With DFT-PBE, we obtain for the (001) surface of clinopyroxene MgGeO3 (C2/c) (10.2 Å film) an electron affinity of 3.55 eV.
Calculations on a 2D form of SbScSeTe2 with DFT-r2SCAN (remark: doubtful) yield an electron affinity of 3.28 eV.
Calculations on the (010) surface of Pb3SSe2 (Immm) (9.1 Å film) with DFT-PBEsol yield an electron affinity of 3.72 eV.
Calculations on a neutral vacancy on the Sn sublattice (site 2 of 2) in a sheet of O4PbSn3 (32-atom simulation cell) with r2SCAN+rVV10 (remark: doubtful) yield an electron affinity of 4.39 eV.